Formula  Symmetry  Theory  Bulk modulus [GPa]
tetragonal Li2PbIn  I4/mmm  PET-MAD-S 1.6 (machine-learned potential)  35